* aqueous conversion of [Hf(C2H4NO2)(OH)5]²⁻ (pentagonal bipyramidal, singlet, ligand bound by 1 amine N and 1 carboxyl O) to [Hf(C2H4NO2)(OH)5]²⁻ (octahedral, singlet, ligand bound by 1 amine N), ligand, in any protonation state: glycinate: LC-ωPBE-D3(BJ)/SMD//B3LYP-D4 with no outer waters (remark: not checked against measurements) standard Gibbs energy change at 25 °C 5.6 kJ/mol
* low-density amorphous InGaZnO₄ (5.53 g/cm³), Ga atom (bonded to 5 O at 1.88 to 2.29 Å), defect-free, melt-quenched sample 4: HSE06 on r2SCAN geometries (remark: such values missed their lab check; a learned potential made the glass) quadrupole coupling C_Q of ⁷¹Ga 7.0 MHz
* α-quartz SiO₂, substitutional B on the Si site next to substitutional Ga on the Si site (B_{Si}–Ga_{Si}), charge -1, spin 1/2, about C1 symmetry, nucleus: B with 4 O at 1.43 to 1.53 Å, part of the defect, 1.53 Å from the atom with the most spin: DFT-HSE06 (remark: in a test radical the isotropic part was over 25% off the all-electron value) isotropic ¹¹B hyperfine coupling a -16.9 MHz, axial ¹¹B hyperfine coupling b (A∥ = a + 2b) 3.30 MHz
* CH₃OH adsorbed on Mo(110) already carrying 6.2 Br adatoms per square nanometre, 1.12 nm² surface supercell: rev-vdW-DF2 net Bader charge on the adsorbate -0.01 e, work function change on adsorption -0.36 eV, highest harmonic wavenumber of the adsorbate 3407 cm-1
* gaseous CHF2CF2CH2F, name: 1,1,2,2,3-pentafluoropropane: ωB97X-D3(BJ) least positive Hirshfeld charge on one F atom -0.10 e, most positive Hirshfeld charge on one F atom -0.07 e, Hirshfeld charge on the CH2 group 0.14 e, Hirshfeld charge on the C atom that bears no H 0.10 e, Hirshfeld charge on the CH group 0.17 e
* hexafluorobutadiene adsorbed on bare monoclinic HfO2(-111), coverage 0.76 per nm², reacted: split into C4F5 (on Hf and O) and F (on Hf), 1 C-F bond opened: HSE06-D3//r2SCAN+rVV10 (remark: not checked against measurements; other products may be lower) reactive adsorption energy from the gas (negative if exothermic) -2.77 eV
* reaction Ru(EtCp)2* → Ru(EtCp)* + (EtCp)* on Ru(0001) precovered with 5.0 H per nm², 1.59 nm² surface supercell: harmonic transition-state theory on r2SCAN+rVV10//rev-vdW-DF2 (remark: the same calculation in rev-vdW-DF2 missed its lab check on clean surfaces' barriers; the search may have missed a lower arrangement of the layer; a lower path, on which other bonds change too, may exist; the path may rise further; only an estimate, as no saddle converged; may be too fast, as any rise to the separated fragments isn't counted) log10 of the forward rate constant in s⁻¹ (200 °C) -4.6, log10 of the forward rate constant in s⁻¹ (300 °C) -1.4, log10 of the forward rate constant in s⁻¹ (400 °C) 0.8, log10 of the reaction probability per collision from the gas (300 °C, if the layer doesn't block it) -3.3
* hydroxylated monoclinic ZrO2(-111), with 4.5 bridging OH per nm², reaction [C6H6N]* + Ru(tmm)(CO)3 → [C6H6N]Ru(tmm)(CO)2* + CO (Ru(tmm)(CO)3 = tricarbonyl(trimethylenemethane)ruthenium) at a full inhibitor layer of aniline (bound by aniline + OH* → C6H6N* + H2O; 2.3 per nm²), 1.33 nm² cell: optB88-vdW//r2SCAN+rVV10 (remark: not checked against measurements; an unconfirmed saddle) transition-state energy (relative to the separated reactants) 0.94 eV, activation barrier (from the adsorbed state) 1.93 eV
* interstitial H near the interface of SiO2 on Si(001) under 1.5% biaxial compression, host a-SiO₂, depth from interface 1: 5.7 Å, bonded neighbors: 1 O at q = +1, 1 Si at q = -1: DFT-HSE06 (remark: one site in one model; a metastable level; this method missed its lab check; includes rebonding) mass-weighted displacement ΔQ between the charge states (0/-1) 5.1 amu^½ Å
* the aqueous cleavage of the Si-O bond of Si(C2H5)(OH)2-OSiH3 (a cluster model of a low-k film or a silane's monolayer) by HF with H3O⁺, 3 further explicit waters, etchant at 1 mol/L, its parts already together, associative path: ωB97M-V/C-PCM//B3LYP-D4 (remark: this method missed its lab check) Gibbs energy barrier at 25 °C (largest rise from the reactants or any minimum reached first) 62.8 kJ/mol, log10 of the Eyring rate per bond in s⁻¹ (25 °C, 1 mol/L of preassociated etchant) 1.8
* reaction (EtCp)* → cyclo[C(CHCH3)CHCHCHCH]* + H* on Si-terminated IrSi(011) (axes b < a < c): harmonic transition-state theory on rev-vdW-DF2 (remark: this method missed its lab check on barriers) log10 of the forward rate constant in s⁻¹ (200 °C) 10.1, log10 of the forward rate constant in s⁻¹ (300 °C) 10.6, log10 of the forward rate constant in s⁻¹ (400 °C) 10.9, log10 of the backward rate constant in s⁻¹ (300 °C, per site at unit coverages) 9.0
* amorphous In2O3, O atom (bonded to 4 In at 2.13 to 2.20 Å), defect-free, quenched sample 2: HSE06 on r2SCAN geometries (remark: such values missed their lab check; a learned potential made the glass) quadrupole coupling C_Q of ¹⁷O -2.02 MHz
* diamond cubic Si (Fd-3m, #227), interstitial Y atom (Yᵢ), charge +2, spin 1/2, about C3v symmetry, nucleus: Si with 4 Si at 2.35 to 2.36 Å, 6.11 Å from the atom with the most spin, mean of 6 alike: DFT-HSE06 (remark: the isotropic part lacks core polarization) principal ²⁹Si hyperfine value (smallest in size) -8.23 MHz, principal ²⁹Si hyperfine value (middle in size) -8.60 MHz, principal ²⁹Si hyperfine value (largest in size) -9.76 MHz
* Gd,Ga-codoped polar orthorhombic (Pca2_1) ZrO₂ with Gd on 3.12% and Ga on 3.12% of the cation sites and compensating vacancies on 1.56% of the O sites, relaxed lattice parameters and positions (zero stress), one Zr₃₀GdGaO₆₃ SQS, no configurational averaging: DFT-r2SCAN (remark: not checked against measurements) lattice constant a 5.281 Å, lattice constant b 5.082 Å, lattice constant c 5.112 Å
* clean Si(001)-(2×1) surface, reaction GeCl2(g) → GeCl2* (addition to dangling bonds; the Ge atom bridges the two sites) at the two atoms of one dimer (bare Ge and bare Ge), surface cell area 2.36 nm²: rev-vdW-DF2//r2SCAN+rVV10 (remark: not checked against measurements) reaction energy (from the separated reactants to the product) -0.93 eV
* gaseous PFCl2⁺, doublet, cation of: dichlorofluorophosphine: ωB97X-D3(BJ) P-F distance 1.526 Å, P-Cl distance (center to ligand) 1.931 Å, Cl-P-Cl angle 114 degrees, Cl-P-F angle 109 degrees
* Cu3Al (Pmmn), Cl on Cu's site, the 4e Cu site, with the a axis shorter than b: RPBE + defect scattering theory (remark: not checked against measurements) residual resistivity in the dilute limit (averaged over directions) 14.5 μΩ cm per at.%
* pristine Cu(111), butanethiol adsorbed, 0.88 nm² surface unit cell: optB88-vdW//r2SCAN+rVV10 (remark: not checked against measurements) molecular adsorption energy (negative if bound) -1.00 eV
* amorphous oxide of In and Ga in the atomic ratio 1:2, O atom (bonded to 2 In and 2 Ga; 2.79 Å from the defect) at interstitial H (charge -1; as H on metal; nearest metals In at 1.8 Å, In at 2.0 Å, Ga at 2.8 Å, In at 3.0 Å and In at 3.6 Å): LAK on r2SCAN geometries (remark: such values missed their lab check; a learned potential made the glass; usually not the lowest form at this charge; includes a lasting rearrangement of the glass) quadrupole coupling C_Q of ¹⁷O 2.79 MHz
* fluorinated (0001)-oriented alpha-phase Al₂O₃, fluorine areal density 15.3×10¹⁴ cm⁻², ligand transfer F* + Zn(CH3)2 → CH3* + ZnF(CH3), which hands CH3 to a top Al atom (originally bonded to 3 O and 3 F), surface unit cell of 1.37 nm²: r2SCAN+rVV10 (remark: a surface atom is also pulled from its site; the product has a lower form) zero-point correction to the reaction energy (from the separated reactants to the separated products) -0.01 eV
* an isolated pair of neutral H and Rh atoms, lowest electronic state found, spin-unrestricted: scalar-relativistic MP2 (remark: unlike r2SCAN's) net number of unpaired spins (0.3 Å apart) 0.00, net number of unpaired spins (0.35 Å apart) 0.00, net number of unpaired spins (0.4 Å apart) 0.00
* gaseous LaF2⁺, singlet, cation of: lanthanum difluoride: ωB97X-D3(BJ) Hirshfeld charge on the La atom 1.62 e, Hirshfeld charge on each F atom -0.31 e